Relaxed structures from a DFT study of these cases:
- tris(cyclopentadienyl)lanthanum adsorbed on a full inhibitor layer of butanethiol (bound by BuSH → C4H9S* + ½ H2; 5.6 per nm²) on bare TiN(100)
- the reaction [C4H9S]* + LaCp3 → C5H5* + [C4H9S]La(C5H5)2 (LaCp3 = tris(cyclopentadienyl)lanthanum) at a full inhibitor layer of butanethiol (bound by BuSH → C4H9S* + ½ H2; 5.6 per nm²) on bare TiN(100)
- the reaction LaCp3 → C15H14La* + H* (by C-H scission, on the surface's metal atoms; LaCp3 = tris(cyclopentadienyl)lanthanum) at a full inhibitor layer of butanethiol (bound by BuSH → C4H9S* + ½ H2; 5.6 per nm²) on bare TiN(100)
- the reaction LaCp3 → La(C5H5)2* + C5H5* (LaCp3 = tris(cyclopentadienyl)lanthanum) at a full inhibitor layer of butanethiol (bound by BuSH → C4H9S* + ½ H2; 5.6 per nm²) on bare TiN(100)
- tris(cyclopentadienyl)lanthanum adsorbed on a full inhibitor layer of butanethiol (bound by BuSH → C4H9S* + ½ H2; 5.6 per nm²), less one molecule per cell, on bare TiN(100)
- the reaction [C4H9S]* + LaCp3 → C5H5* + [C4H9S]La(C5H5)2 (LaCp3 = tris(cyclopentadienyl)lanthanum) at a full inhibitor layer of butanethiol (bound by BuSH → C4H9S* + ½ H2; 5.6 per nm²), less one molecule per cell, on bare TiN(100)
- the reaction LaCp3 → C15H14La* + H* (by C-H scission, on the surface's metal atoms; LaCp3 = tris(cyclopentadienyl)lanthanum) at a full inhibitor layer of butanethiol (bound by BuSH → C4H9S* + ½ H2; 5.6 per nm²), less one molecule per cell, on bare TiN(100)
- the reaction LaCp3 → La(C5H5)2* + C5H5* (LaCp3 = tris(cyclopentadienyl)lanthanum) at a full inhibitor layer of butanethiol (bound by BuSH → C4H9S* + ½ H2; 5.6 per nm²), less one molecule per cell, on bare TiN(100)

They can include metastable forms and reference structures, such as a clean host or a free molecule. Learned potentials proposed many of the starting structures, and made any amorphous part.

A slab (C51H96LaN80S9Ti80), relaxed in r2SCAN+rVV10 with the first 80 atoms held:
317
Lattice="13.3585 0 0 0 13.3585 0 0 0 32.5" pbc="T T F"
N 0 0 6
N 6.679 0 6
Ti 4.676 0.668 6
Ti 11.355 0.668 6
N 2.672 1.336 6
N 9.351 1.336 6
Ti 0.668 2.004 6
Ti 7.347 2.004 6
N 5.343 2.672 6
N 12.023 2.672 6
Ti 3.34 3.34 6
Ti 10.019 3.34 6
N 1.336 4.008 6
N 8.015 4.008 6
Ti 6.011 4.676 6
Ti 12.691 4.676 6
N 4.008 5.343 6
N 10.687 5.343 6
Ti 2.004 6.011 6
Ti 8.683 6.011 6
N 0 6.679 6
N 6.679 6.679 6
Ti 4.676 7.347 6
Ti 11.355 7.347 6
N 2.672 8.015 6
N 9.351 8.015 6
Ti 0.668 8.683 6
Ti 7.347 8.683 6
N 5.343 9.351 6
N 12.023 9.351 6
Ti 3.34 10.019 6
Ti 10.019 10.019 6
N 1.336 10.687 6
N 8.015 10.687 6
Ti 6.011 11.355 6
Ti 12.691 11.355 6
N 4.008 12.023 6
N 10.687 12.023 6
Ti 2.004 12.691 6
Ti 8.683 12.691 6
Ti 0 0 8.112
Ti 6.679 0 8.112
N 4.676 0.668 8.112
N 11.355 0.668 8.112
Ti 2.672 1.336 8.112
Ti 9.351 1.336 8.112
N 0.668 2.004 8.112
N 7.347 2.004 8.112
Ti 5.343 2.672 8.112
Ti 12.023 2.672 8.112
N 3.34 3.34 8.112
N 10.019 3.34 8.112
Ti 1.336 4.008 8.112
Ti 8.015 4.008 8.112
N 6.011 4.676 8.112
N 12.691 4.676 8.112
Ti 4.008 5.343 8.112
Ti 10.687 5.343 8.112
N 2.004 6.011 8.112
N 8.683 6.011 8.112
Ti 0 6.679 8.112
Ti 6.679 6.679 8.112
N 4.676 7.347 8.112
N 11.355 7.347 8.112
Ti 2.672 8.015 8.112
Ti 9.351 8.015 8.112
N 0.668 8.683 8.112
N 7.347 8.683 8.112
Ti 5.343 9.351 8.112
Ti 12.023 9.351 8.112
N 3.34 10.019 8.112
N 10.019 10.019 8.112
Ti 1.336 10.687 8.112
Ti 8.015 10.687 8.112
N 6.011 11.355 8.112
N 12.691 11.355 8.112
Ti 4.008 12.023 8.112
Ti 10.687 12.023 8.112
N 2.004 12.691 8.112
N 8.683 12.691 8.112
Ti 4.694 0.655 10.212
Ti 11.375 0.672 10.219
N 2.677 1.337 10.233
Ti 0.652 1.997 10.209
Ti 7.363 2.023 10.242
Ti 10.023 3.32 10.247
Ti 5.996 4.661 10.244
Ti 12.7 4.685 10.223
N 10.681 5.346 10.24
Ti 1.98 6.005 10.241
Ti 8.664 6.024 10.211
Ti 4.682 7.335 10.241
Ti 11.338 7.372 10.221
Ti 0.678 8.689 10.224
Ti 7.329 8.678 10.237
Ti 3.331 10 10.232
Ti 10.025 10.033 10.22
Ti 12.677 11.345 10.231
Ti 6.027 11.357 10.223
Ti 2.018 12.666 10.203
Ti 8.675 12.7 10.245
N 6.686 0.013 10.268
N 9.362 1.331 10.278
N 5.342 2.666 10.272
N 12.026 2.681 10.26
Ti 3.338 3.361 10.255
N 1.329 4.001 10.275
N 8.016 4.015 10.277
N 3.993 5.346 10.281
N 6.672 6.668 10.274
N 13.343 6.692 10.266
N 2.673 7.998 10.273
N 9.337 8.032 10.26
N 5.335 9.353 10.269
N 12.025 9.35 10.264
N 1.331 10.686 10.264
N 8.02 10.683 10.269
N 4.019 12.004 10.256
N 10.684 12.037 10.267
N 0.013 13.341 10.262
N 4.623 0.62 12.243
N 11.447 0.695 12.249
Ti 2.692 1.334 12.212
N 0.713 1.936 12.241
Ti 10.678 5.347 12.222
N 8.725 6.055 12.242
N 2.079 12.698 12.224
N 7.419 2.037 12.303
N 5.939 4.641 12.309
N 12.651 4.744 12.288
N 1.906 5.981 12.296
N 11.276 7.341 12.279
N 4.726 7.372 12.276
N 0.718 8.71 12.264
N 7.276 8.652 12.294
N 3.274 9.98 12.293
N 10.078 10.06 12.251
N 12.632 11.33 12.299
N 6.073 11.385 12.256
N 8.621 12.667 12.299
Ti 6.666 0.042 12.367
Ti 9.39 1.334 12.387
Ti 5.345 2.668 12.384
Ti 12.062 2.666 12.375
N 3.324 3.328 12.444
N 10.037 3.346 12.423
Ti 1.275 3.999 12.367
Ti 8.026 4.021 12.391
Ti 3.97 5.335 12.4
Ti 6.692 6.645 12.378
Ti 13.324 6.723 12.368
Ti 2.685 7.984 12.373
Ti 9.33 8.057 12.365
Ti 12.032 9.34 12.376
Ti 5.337 9.368 12.378
Ti 1.332 10.708 12.372
Ti 8.026 10.682 12.371
Ti 4.031 11.98 12.356
Ti 10.686 12.055 12.376
Ti 0.036 13.318 12.368
S 10.287 0.108 14.503
S 6.025 1.477 14.535
S 13.311 2.995 14.531
S 7.673 5.399 14.542
S 3.575 6.704 14.533
S 12.91 8.167 14.545
S 8.929 9.478 14.498
S 4.924 10.794 14.514
S 0.978 12.171 14.496
H 3.848 0.452 14.687
H 12.015 4.974 14.929
H 8.081 12.646 15.024
H 1.358 5.943 15.119
H 6.751 8.655 15.141
H 5.526 4.547 15.226
H 10.705 7.43 15.236
H 2.743 9.978 15.172
H 12.156 11.449 15.232
H 10.389 3.184 15.264
C 4.528 0.932 15.406
H 3.497 2.826 15.435
C 12.301 4.113 15.547
C 8.984 12.863 15.606
C 6.474 4.731 15.743
C 2.305 6.042 15.661
C 11.66 7.597 15.746
C 7.702 8.815 15.663
C 3.7 10.125 15.685
C 13.119 11.615 15.726
H 2.621 5.04 15.965
H 8.066 7.834 15.978
H 4.059 9.139 15.987
H 9.323 11.914 16.031
H 4.823 0.142 16.1
C 3.808 2.049 16.147
C 11.068 3.401 16.095
H 6.854 3.762 16.078
H 12.004 6.638 16.134
H 0.105 10.648 16.101
H 1.912 1.047 16.165
H 8.38 1.466 16.224
H 12.676 0.237 16.427
H 12.938 4.485 16.353
H 11.373 2.427 16.497
H 5.914 6.642 16.532
H 1.779 7.929 16.529
H 11.084 9.518 16.526
H 7.082 10.684 16.513
H 3.055 11.972 16.565
C 8.677 0.522 16.692
H 10.07 5.183 16.806
C 12.988 12.633 16.85
C 2.59 1.51 16.889
H 4.498 2.53 16.85
C 6.275 5.682 16.912
C 2.149 6.957 16.87
C 11.497 8.576 16.9
C 7.517 9.74 16.856
C 3.537 11.044 16.888
H 1.481 3.356 17.008
H 6.716 13.062 16.986
C 10.332 4.186 17.18
H 9.58 0.724 17.28
H 3.137 7.133 17.309
H 12.487 8.806 17.313
H 8.497 9.976 17.286
H 4.53 11.317 17.268
H 0.613 12.796 17.306
H 9.376 3.682 17.374
H 7.244 5.873 17.392
H 4.323 4.964 17.466
H 0.221 6.26 17.503
H 5.648 8.9 17.498
H 11.027 12.001 17.462
C 7.56 0.032 17.602
H 2.912 0.708 17.563
H 9.618 7.793 17.602
H 1.73 10.155 17.647
C 1.844 2.573 17.677
C 5.29 5.149 17.948
C 1.217 6.394 17.936
C 6.633 9.117 17.928
C 12.003 12.19 17.924
H 6.72 1.985 18.028
C 10.611 8.015 18.008
C 2.731 10.408 18.015
H 0.976 2.152 18.191
H 1.559 5.397 18.234
H 7.053 8.15 18.221
H 7.894 12.507 18.156
H 5.637 4.175 18.316
H 11.021 7.056 18.343
H 3.197 9.458 18.3
H 12.329 11.233 18.345
H 2.485 3.036 18.433
H 12.052 4.84 18.356
C 11.116 4.29 18.482
H 11.538 0.825 18.638
C 7.09 1.108 18.568
H 4.742 7.074 18.784
H 11.378 3.295 18.854
H 0.742 8.278 18.908
H 10.094 9.929 18.903
H 6.072 10.973 18.907
H 2.12 12.251 18.995
C 11.857 13.218 19.039
C 5.11 6.103 19.122
H 6.26 0.728 19.178
H 7.925 1.441 19.198
C 1.115 7.284 19.168
C 10.489 8.954 19.201
C 6.48 9.99 19.162
C 2.62 11.309 19.237
H 10.54 4.793 19.261
H 12.809 0.018 19.554
H 3.939 0.84 19.634
H 7.761 4.161 19.591
H 6.059 6.276 19.634
H 2.093 7.414 19.639
H 3.611 11.555 19.631
H 11.465 9.126 19.663
H 7.444 10.15 19.652
H 11.124 12.902 19.785
H 4.397 5.716 19.854
H 0.439 6.857 19.911
H 5.812 9.531 19.895
H 9.828 8.544 19.967
H 2.053 10.831 20.039
H 4.239 3.465 20.111
H 8.468 12.326 20.35
C 4.034 1.301 20.608
C 7.909 3.966 20.646
H 9.766 2.724 20.669
C 4.176 2.688 20.86
C 8.966 3.208 21.212
C 8.114 12.553 21.347
H 6.097 11.606 21.388
H 6.219 5.051 21.596
La 6.666 1.626 21.693
C 7.104 4.444 21.698
C 3.975 0.636 21.848
C 6.866 12.169 21.894
H 3.861 12.931 21.994
H 9.823 0.312 22.228
C 4.201 2.875 22.256
C 8.833 13.251 22.338
C 8.811 3.227 22.611
H 4.286 3.82 22.771
C 4.093 1.605 22.868
C 7.649 3.974 22.914
C 6.818 12.632 23.224
H 9.463 2.751 23.328
C 8.029 13.31 23.497
H 4.062 1.413 23.932
H 7.269 4.186 23.903
H 6.001 12.488 23.916
H 8.305 0.404 24.439

A slab (C51H96LaN80S9Ti80), relaxed in r2SCAN+rVV10 with the first 80 atoms held:
317
Lattice="13.3585 0 0 0 13.3585 0 0 0 32.5" pbc="T T F"
N 0 0 6
N 6.679 0 6
Ti 4.676 0.668 6
Ti 11.355 0.668 6
N 2.672 1.336 6
N 9.351 1.336 6
Ti 0.668 2.004 6
Ti 7.347 2.004 6
N 5.343 2.672 6
N 12.023 2.672 6
Ti 3.34 3.34 6
Ti 10.019 3.34 6
N 1.336 4.008 6
N 8.015 4.008 6
Ti 6.011 4.676 6
Ti 12.691 4.676 6
N 4.008 5.343 6
N 10.687 5.343 6
Ti 2.004 6.011 6
Ti 8.683 6.011 6
N 0 6.679 6
N 6.679 6.679 6
Ti 4.676 7.347 6
Ti 11.355 7.347 6
N 2.672 8.015 6
N 9.351 8.015 6
Ti 0.668 8.683 6
Ti 7.347 8.683 6
N 5.343 9.351 6
N 12.023 9.351 6
Ti 3.34 10.019 6
Ti 10.019 10.019 6
N 1.336 10.687 6
N 8.015 10.687 6
Ti 6.011 11.355 6
Ti 12.691 11.355 6
N 4.008 12.023 6
N 10.687 12.023 6
Ti 2.004 12.691 6
Ti 8.683 12.691 6
Ti 0 0 8.112
Ti 6.679 0 8.112
N 4.676 0.668 8.112
N 11.355 0.668 8.112
Ti 2.672 1.336 8.112
Ti 9.351 1.336 8.112
N 0.668 2.004 8.112
N 7.347 2.004 8.112
Ti 5.343 2.672 8.112
Ti 12.023 2.672 8.112
N 3.34 3.34 8.112
N 10.019 3.34 8.112
Ti 1.336 4.008 8.112
Ti 8.015 4.008 8.112
N 6.011 4.676 8.112
N 12.691 4.676 8.112
Ti 4.008 5.343 8.112
Ti 10.687 5.343 8.112
N 2.004 6.011 8.112
N 8.683 6.011 8.112
Ti 0 6.679 8.112
Ti 6.679 6.679 8.112
N 4.676 7.347 8.112
N 11.355 7.347 8.112
Ti 2.672 8.015 8.112
Ti 9.351 8.015 8.112
N 0.668 8.683 8.112
N 7.347 8.683 8.112
Ti 5.343 9.351 8.112
Ti 12.023 9.351 8.112
N 3.34 10.019 8.112
N 10.019 10.019 8.112
Ti 1.336 10.687 8.112
Ti 8.015 10.687 8.112
N 6.011 11.355 8.112
N 12.691 11.355 8.112
Ti 4.008 12.023 8.112
Ti 10.687 12.023 8.112
N 2.004 12.691 8.112
N 8.683 12.691 8.112
Ti 4.694 0.657 10.211
Ti 11.374 0.672 10.219
N 2.677 1.336 10.233
Ti 0.652 1.997 10.208
Ti 7.362 2.024 10.243
Ti 10.023 3.321 10.247
Ti 5.996 4.661 10.244
Ti 12.699 4.684 10.223
N 10.681 5.346 10.24
Ti 1.982 6.005 10.239
Ti 8.665 6.023 10.211
Ti 4.681 7.335 10.24
Ti 11.338 7.372 10.22
Ti 0.677 8.689 10.225
Ti 7.329 8.679 10.236
Ti 3.332 10.001 10.231
Ti 10.024 10.033 10.22
Ti 12.678 11.345 10.231
Ti 6.026 11.356 10.223
Ti 2.017 12.666 10.203
Ti 8.676 12.7 10.244
N 6.686 0.012 10.268
N 9.361 1.332 10.279
N 5.341 2.667 10.271
N 12.025 2.68 10.261
Ti 3.34 3.361 10.255
N 1.329 4.002 10.273
N 8.016 4.014 10.277
N 3.994 5.345 10.281
N 6.671 6.669 10.273
N 13.344 6.691 10.265
N 2.673 8 10.272
N 9.337 8.031 10.261
N 5.336 9.352 10.268
N 12.024 9.351 10.264
N 1.331 10.685 10.263
N 8.019 10.684 10.267
N 4.018 12.005 10.256
N 10.684 12.036 10.267
N 0.011 13.342 10.261
N 4.623 0.62 12.242
N 11.445 0.694 12.249
Ti 2.691 1.333 12.212
N 0.712 1.937 12.242
Ti 10.678 5.348 12.222
N 8.725 6.055 12.242
N 2.078 12.699 12.224
N 7.418 2.037 12.303
N 5.94 4.641 12.309
N 12.652 4.743 12.289
N 1.908 5.982 12.294
N 11.276 7.341 12.276
N 4.724 7.371 12.277
N 0.717 8.71 12.265
N 7.277 8.652 12.293
N 3.274 9.98 12.291
N 10.077 10.059 12.252
N 12.631 11.329 12.297
N 6.071 11.385 12.256
N 8.621 12.668 12.297
Ti 6.666 0.041 12.364
Ti 9.391 1.333 12.387
Ti 5.345 2.667 12.384
Ti 12.063 2.667 12.377
N 3.323 3.327 12.444
N 10.037 3.346 12.423
Ti 1.276 3.998 12.361
Ti 8.022 4.023 12.393
Ti 3.969 5.336 12.401
Ti 6.691 6.645 12.375
Ti 13.325 6.723 12.367
Ti 2.685 7.983 12.37
Ti 9.328 8.059 12.367
Ti 12.032 9.338 12.376
Ti 5.336 9.368 12.377
Ti 1.331 10.707 12.371
Ti 8.024 10.681 12.369
Ti 4.032 11.978 12.356
Ti 10.683 12.054 12.376
Ti 0.035 13.317 12.369
S 10.287 0.107 14.503
S 6.023 1.479 14.539
S 13.302 2.986 14.538
S 7.672 5.401 14.544
S 3.572 6.696 14.537
S 12.907 8.165 14.546
S 8.928 9.481 14.5
S 4.924 10.788 14.515
S 0.975 12.166 14.496
H 3.845 0.458 14.687
H 11.998 4.96 14.936
H 8.081 12.652 15.036
H 1.354 5.935 15.118
H 5.524 4.552 15.23
H 10.699 7.43 15.234
H 6.752 8.66 15.15
H 2.744 9.967 15.17
H 12.15 11.45 15.23
H 10.382 3.163 15.281
C 4.529 0.928 15.409
H 3.503 2.823 15.467
C 12.29 4.102 15.555
C 8.987 12.87 15.614
C 6.473 4.733 15.745
C 2.301 6.032 15.662
C 11.655 7.594 15.745
C 7.705 8.819 15.669
C 3.701 10.114 15.684
C 13.115 11.609 15.724
H 2.615 5.028 15.963
H 8.069 7.839 15.985
H 4.061 9.127 15.984
H 9.326 11.923 16.042
H 4.825 0.127 16.091
C 11.062 3.386 16.11
H 6.852 3.763 16.078
H 11.996 6.632 16.129
H 0.097 10.639 16.095
H 1.921 1.027 16.169
H 8.395 1.48 16.22
C 3.813 2.036 16.168
H 12.676 0.229 16.433
H 12.928 4.479 16.358
H 11.373 2.415 16.513
H 5.917 6.644 16.539
H 1.784 7.919 16.532
H 11.075 9.51 16.534
H 7.085 10.69 16.519
H 3.056 11.959 16.567
C 8.691 0.537 16.694
H 10.063 5.168 16.818
C 2.593 1.487 16.901
H 4.504 2.505 16.878
C 6.278 5.682 16.916
C 2.143 6.943 16.872
C 11.494 8.569 16.903
C 7.524 9.747 16.861
C 3.536 11.03 16.889
C 12.992 12.625 16.851
H 1.482 3.331 17.028
H 6.722 13.107 17.014
C 10.326 4.172 17.194
H 9.599 0.741 17.274
H 3.129 7.109 17.321
H 12.485 8.801 17.312
H 8.506 9.986 17.286
H 4.528 11.3 17.273
H 0.62 12.787 17.298
H 9.371 3.667 17.389
H 7.246 5.871 17.396
H 4.325 4.964 17.468
H 0.2 6.273 17.489
H 5.66 8.904 17.518
H 11.035 11.997 17.489
C 7.579 0.063 17.618
H 2.916 0.681 17.57
H 9.621 7.772 17.613
H 1.723 10.148 17.643
C 1.836 2.54 17.692
C 1.196 6.386 17.929
C 6.647 9.125 17.94
C 12.019 12.181 17.937
C 5.292 5.148 17.951
C 10.616 8 18.014
C 2.727 10.392 18.012
H 6.781 2.031 18.053
H 0.962 2.111 18.189
H 1.52 5.381 18.221
H 7.073 8.161 18.236
H 7.907 12.534 18.168
H 5.637 4.172 18.317
H 11.034 7.044 18.346
H 3.186 9.436 18.291
H 12.049 4.824 18.365
H 12.348 11.222 18.351
H 2.466 2.993 18.463
C 11.111 4.28 18.496
C 7.139 1.148 18.588
H 11.554 0.812 18.664
H 4.751 7.074 18.79
H 11.368 3.286 18.873
H 0.761 8.275 18.91
H 10.089 9.909 18.914
H 6.081 10.983 18.912
H 2.132 12.234 19.005
C 5.113 6.1 19.127
C 11.895 13.207 19.056
H 6.305 0.785 19.204
H 7.984 1.464 19.214
C 1.102 7.269 19.167
C 10.494 8.937 19.209
C 6.501 10.007 19.171
C 2.623 11.286 19.241
H 10.538 4.791 19.271
H 12.861 0.019 19.54
H 4.002 0.835 19.628
H 7.756 4.188 19.637
H 6.062 6.267 19.642
H 7.469 10.179 19.648
H 3.617 11.521 19.634
H 2.076 7.368 19.653
H 11.471 9.117 19.665
H 11.189 12.885 19.824
H 4.396 5.715 19.856
H 0.404 6.856 19.898
H 5.845 9.548 19.915
H 9.84 8.522 19.978
H 2.053 10.808 20.04
H 4.247 3.456 20.164
H 8.548 12.384 20.344
C 4.08 1.277 20.612
H 9.778 2.791 20.734
C 7.898 3.996 20.693
C 4.195 2.661 20.894
C 8.964 3.259 21.269
C 8.195 12.592 21.346
H 6.193 11.611 21.383
H 6.174 5.042 21.626
La 6.698 1.63 21.722
C 7.072 4.455 21.737
C 4.028 0.583 21.837
C 6.956 12.18 21.893
H 3.935 12.873 21.958
H 9.886 0.372 22.233
C 4.207 2.817 22.295
C 8.905 13.292 22.342
C 8.793 3.272 22.667
H 4.272 3.753 22.831
C 4.12 1.532 22.878
C 7.614 3.995 22.958
C 6.905 12.628 23.228
H 9.447 2.807 23.39
C 8.105 13.323 23.505
H 4.088 1.316 23.938
H 7.218 4.196 23.944
H 6.093 12.461 23.922
H 8.376 0.413 24.451

A slab (C36H81N80S9Ti80), relaxed in r2SCAN+rVV10 with the first 80 atoms held:
286
Lattice="13.3585 0 0 0 13.3585 0 0 0 27.5" pbc="T T F"
N 0 0 6
N 6.679 0 6
Ti 4.676 0.668 6
Ti 11.355 0.668 6
N 2.672 1.336 6
N 9.351 1.336 6
Ti 0.668 2.004 6
Ti 7.347 2.004 6
N 5.343 2.672 6
N 12.023 2.672 6
Ti 3.34 3.34 6
Ti 10.019 3.34 6
N 1.336 4.008 6
N 8.015 4.008 6
Ti 6.011 4.676 6
Ti 12.691 4.676 6
N 4.008 5.343 6
N 10.687 5.343 6
Ti 2.004 6.011 6
Ti 8.683 6.011 6
N 0 6.679 6
N 6.679 6.679 6
Ti 4.676 7.347 6
Ti 11.355 7.347 6
N 2.672 8.015 6
N 9.351 8.015 6
Ti 0.668 8.683 6
Ti 7.347 8.683 6
N 5.343 9.351 6
N 12.023 9.351 6
Ti 3.34 10.019 6
Ti 10.019 10.019 6
N 1.336 10.687 6
N 8.015 10.687 6
Ti 6.011 11.355 6
Ti 12.691 11.355 6
N 4.008 12.023 6
N 10.687 12.023 6
Ti 2.004 12.691 6
Ti 8.683 12.691 6
Ti 0 0 8.112
Ti 6.679 0 8.112
N 4.676 0.668 8.112
N 11.355 0.668 8.112
Ti 2.672 1.336 8.112
Ti 9.351 1.336 8.112
N 0.668 2.004 8.112
N 7.347 2.004 8.112
Ti 5.343 2.672 8.112
Ti 12.023 2.672 8.112
N 3.34 3.34 8.112
N 10.019 3.34 8.112
Ti 1.336 4.008 8.112
Ti 8.015 4.008 8.112
N 6.011 4.676 8.112
N 12.691 4.676 8.112
Ti 4.008 5.343 8.112
Ti 10.687 5.343 8.112
N 2.004 6.011 8.112
N 8.683 6.011 8.112
Ti 0 6.679 8.112
Ti 6.679 6.679 8.112
N 4.676 7.347 8.112
N 11.355 7.347 8.112
Ti 2.672 8.015 8.112
Ti 9.351 8.015 8.112
N 0.668 8.683 8.112
N 7.347 8.683 8.112
Ti 5.343 9.351 8.112
Ti 12.023 9.351 8.112
N 3.34 10.019 8.112
N 10.019 10.019 8.112
Ti 1.336 10.687 8.112
Ti 8.015 10.687 8.112
N 6.011 11.355 8.112
N 12.691 11.355 8.112
Ti 4.008 12.023 8.112
Ti 10.687 12.023 8.112
N 2.004 12.691 8.112
N 8.683 12.691 8.112
Ti 4.68 0.65 10.212
Ti 11.371 0.674 10.228
N 2.669 1.338 10.234
Ti 0.645 1.991 10.23
Ti 7.35 2.019 10.237
Ti 3.365 3.349 10.237
Ti 10.013 3.329 10.238
N 1.338 4.004 10.24
Ti 5.999 4.67 10.231
Ti 12.682 4.694 10.208
Ti 1.994 6.026 10.22
Ti 8.696 6.011 10.229
Ti 4.687 7.341 10.235
Ti 11.339 7.344 10.232
Ti 0.675 8.693 10.223
Ti 7.334 8.673 10.236
Ti 3.33 10.002 10.233
Ti 10.031 10.029 10.225
Ti 6.025 11.352 10.221
Ti 12.679 11.362 10.243
Ti 2.008 12.676 10.21
Ti 8.669 12.689 10.238
N 6.678 0.008 10.269
N 9.352 1.329 10.271
N 5.345 2.663 10.264
N 12.02 2.68 10.27
N 8.011 4.014 10.272
N 4 5.348 10.267
N 10.686 5.336 10.268
N 6.684 6.667 10.274
N 13.35 6.695 10.26
N 2.677 8.008 10.27
N 9.344 8.024 10.267
N 12.026 9.348 10.27
N 5.338 9.352 10.267
N 1.329 10.691 10.27
N 8.02 10.677 10.27
N 4.013 12.003 10.258
N 10.681 12.037 10.272
N 0.008 13.352 10.27
N 4.61 0.616 12.228
Ti 2.679 1.338 12.224
Ti 1.333 4.006 12.224
N 12.747 4.712 12.225
N 2.069 12.702 12.244
N 11.429 0.706 12.267
N 7.397 2.026 12.316
N 9.961 3.311 12.306
N 5.94 4.64 12.289
N 1.931 5.992 12.265
N 8.744 6.042 12.262
N 11.292 7.319 12.292
N 4.731 7.373 12.283
N 7.283 8.649 12.295
N 0.723 8.716 12.262
N 3.276 9.984 12.295
N 10.078 10.058 12.251
N 12.63 11.331 12.307
N 6.065 11.381 12.255
Ti 4.02 11.97 12.349
N 8.609 12.659 12.285
Ti 6.644 0.032 12.363
Ti 9.345 1.326 12.376
N 0.675 2.006 12.396
Ti 5.357 2.666 12.375
Ti 12.026 2.68 12.375
N 3.334 3.338 12.421
Ti 8.018 4.028 12.387
Ti 3.991 5.343 12.383
Ti 10.718 5.315 12.379
Ti 6.691 6.653 12.374
Ti 13.344 6.729 12.372
Ti 2.69 7.982 12.365
Ti 9.344 8.035 12.373
Ti 12.034 9.337 12.374
Ti 5.339 9.369 12.38
Ti 1.321 10.715 12.373
Ti 8.031 10.668 12.371
Ti 10.684 12.065 12.375
Ti 0.038 13.347 12.393
S 10.177 0.172 14.505
S 11.702 4.134 14.503
S 7.63 5.398 14.529
S 3.566 6.619 14.535
S 12.915 8.109 14.537
S 8.965 9.441 14.505
S 4.967 10.753 14.526
S 0.895 12.219 14.544
S 5.891 1.467 14.555
H 3.482 1.575 14.585
H 1.376 5.687 14.968
H 10.735 7.206 15.039
H 8.006 12.606 15.03
H 4.06 13.338 15.114
C 4.229 1.055 15.206
H 5.49 4.522 15.209
H 6.805 8.613 15.194
H 12.206 11.096 15.173
H 2.825 9.92 15.311
H 9.738 3.035 15.386
C 2.301 5.789 15.55
C 11.668 7.325 15.602
C 8.906 12.846 15.607
C 6.444 4.696 15.719
C 7.77 8.754 15.691
C 12.866 11.827 15.655
C 10.502 3.701 15.798
H 2.668 4.78 15.773
H 12.041 6.321 15.814
C 3.819 10.049 15.755
H 12.299 12.754 15.757
H 6.833 3.72 16.022
H 8.138 7.765 15.971
H 4.195 9.052 16.004
H 9.303 11.903 15.992
H 10.006 4.639 16.067
H 8.241 1.399 16.32
H 2.017 2.231 16.409
C 4.034 1.517 16.644
H 5.867 6.571 16.592
H 1.608 7.535 16.581
H 7.149 10.59 16.609
C 8.579 0.445 16.74
H 10.904 9.019 16.675
H 11.428 2.039 16.801
H 4.452 2.522 16.765
C 2.031 6.557 16.836
H 3.173 11.833 16.759
H 2.119 0.546 16.856
C 6.255 5.602 16.924
C 11.415 8.077 16.896
C 7.626 9.652 16.911
C 11.176 3.084 17.018
H 0.291 10.302 16.953
C 3.759 10.936 16.992
C 13.301 11.338 17.026
C 2.563 1.528 17.051
H 6.623 12.992 17.072
H 12.125 3.596 17.213
H 4.77 11.282 17.239
H 9.492 0.651 17.31
H 4.602 0.861 17.313
H 0.129 5.652 17.27
H 2.981 6.75 17.347
H 8.622 9.912 17.29
H 7.231 5.792 17.389
H 9.641 6.96 17.385
H 12.372 8.334 17.365
H 0.791 11.935 17.38
H 4.333 4.826 17.491
H 5.829 8.728 17.637
H 11.299 10.876 17.673
C 7.505 13.255 17.67
C 1.089 5.81 17.773
C 10.587 7.238 17.865
H 9.3 2.782 18.038
H 1.491 4.809 17.972
C 5.311 4.999 17.958
C 6.821 8.989 18.022
H 2.183 9.824 17.958
C 12.161 11.447 18.035
H 11.117 6.296 18.053
H 7.861 12.324 18.122
H 11.833 12.492 18.082
C 3.167 10.234 18.209
H 6.756 1.819 18.326
C 10.295 3.177 18.261
H 5.683 4.013 18.259
H 7.297 8.041 18.293
C 2.375 1.913 18.512
H 10.15 4.234 18.512
H 3.796 9.375 18.471
H 2.806 2.898 18.717
C 7.119 0.884 18.761
H 1.318 1.945 18.785
H 4.743 6.859 18.924
H 0.47 7.547 18.916
H 9.814 8.9 19.025
H 6.195 10.809 19.022
C 0.874 6.546 19.089
H 2.872 1.198 19.173
H 10.997 1.372 19.238
C 5.143 5.878 19.19
C 10.316 7.942 19.186
H 2.396 12.017 19.168
C 6.681 9.861 19.261
H 6.33 0.487 19.404
H 7.977 1.123 19.396
H 12.932 9.942 19.392
C 12.558 10.969 19.424
C 3.051 11.173 19.402
C 10.893 2.44 19.451
H 1.818 6.663 19.628
H 11.889 2.825 19.688
H 0.178 6.013 19.741
H 6.102 6.042 19.687
H 11.248 8.146 19.718
H 7.66 10.093 19.69
H 4.027 11.582 19.674
H 9.682 7.34 19.84
H 13.353 11.592 19.839
H 4.464 5.424 19.915
H 6.088 9.366 20.033
H 11.714 10.993 20.116
H 10.275 2.544 20.344
H 2.643 10.668 20.279
